Calculated properties

With HSE06 on r2SCAN geometries, we obtain for heavily vanadium-doped β-Ga$_2$O$_3$ (C2/m) with dopants occupying 4.17% of the gallium sites (1.6×10²¹ atoms/cm³) (charge-neutral periodic doping, site bonded to 6 oxygen atoms, cell fixed to the undoped r2SCAN lattice, dopant site symmetry m, no spin-orbit interaction) (remark: not checked against measurements) a mean energy of the lowest minority-spin V d level in the conduction band (above the valence band edge) of 6.23 eV, a bottom of the lowest minority-spin V d level in the conduction band (above the valence band edge) of 6.21 eV, a top of the lowest minority-spin V d level in the conduction band (above the valence band edge) of 6.27 eV, a filling of the lowest minority-spin V d level in the conduction band of 0.0 % and a share on V of the lowest minority-spin V d level in the conduction band of 81 %.